{"compound": "Al2BPAs2", "space_group": "No. 156", "system": "at a pressure of 3 GPa", "method": "PET-MAD-S 1.6 (machine-learned potential)", "V/N [Å³/atom]": 18}
{"compound": "MoV2TaO6", "space_group": "No. 146", "system": "at a pressure of 2.5 GPa", "method": "r2SCAN", "remark": "doubtful", "net magnetic moment μ [μ_B/atom]": 0.3}
{"compound": "Cd4PdSr", "space_group": "No. 187", "method": "PBEsol", "DOS near E_F (about ±0.2 eV) [states/eV per atom]": 0.524, "shear modulus (VRH average) [GPa]": 23.75, "modulus of elasticity (Hill average) [GPa]": 63.36, "C11 [GPa]": 84.45, "C12 [GPa]": 44.62, "C13 [GPa]": 50.85}
{"compound": "InNiPdCd", "space_group": "No. 216", "method": "BLYP", "computed band-gap energy [eV]": 0.0}
{"compound": "Ga2In2As3Sb", "space_group": "No. 156", "system": "+1% (0001) biaxial strain", "method": "PBEsol", "lowest Γ-point phonon frequency excluding acoustic modes (imaginary reported as negative) [1/cm]": 28.26}
{"compound": "ZnNaRbS2", "space_group": "No. 15", "method": "optPBE-vdW", "directionally averaged hole effective mass (harmonic mean) [mₑ]": 0.928}
{"compound": "Mo4SeTe7", "space_group": "No. 8", "method": "GW (G0W0 from HSE06)", "computed E_g^dir [eV]": 1.420}
{"compound": "InIrMn2", "space_group": "No. 216", "method": "r2SCAN+rVV10", "remark": "not the ground state", "computed band-gap energy [eV]": 0.0}
{"compound": "AuAl", "space_group": "P213", "system": "on the lattice of PtAl", "method": "optB88-vdW", "computed band-gap energy [eV]": 0.0, "measured": "unstrained AuAl (monoclinic B31, P21/m): band gap = 0 eV (metallic, no gap)"}
{"compound": "Ba5Sb2OS", "space_group": "No. 123", "method": "PBEsol", "V/N [Å³/atom]": 35}
{"compound": "Sn5Ge2Pb3", "space_group": "No. 44", "method": "HISS", "V/N [Å³/atom]": 34}
{"compound": "Hf4NbMo", "space_group": "Cmmm", "method": "PBEsol", "DOS near E_F (about ±0.4 eV) [states/eV per atom]": 1.159, "shear modulus (VRH average) [GPa]": 50.29, "modulus of elasticity (Hill average) [GPa]": 133.9, "maximum zone-centre phonon frequency ω_max of the modelled cell [1/cm]": 202.8, "energy of mixing ΔE_mix (reference states: Hf5Mo and Nb5Mo, both in space group Cmmm) [meV atom⁻¹]": 69.72, "Poisson's ratio ν_H in the Hill approximation": 0.331}
{"compound": "PbLiNaGeS4", "space_group": "No. 82", "method": "LDA", "V/N [Å³/atom]": 21}
{"compound": "MgHgTe2", "space_group": "P3m1", "method": "r2SCAN", "computed band-gap energy [eV]": 0.6}
{"compound": "FeSi-type AlPt", "system": "-1.6% (111) biaxial strain", "method": "HSE06", "V/N [Å³/atom]": 14}
{"compound": "In3MgBa2", "space_group": "No. 8", "method": "PBEsol", "bulk modulus K [GPa]": 33}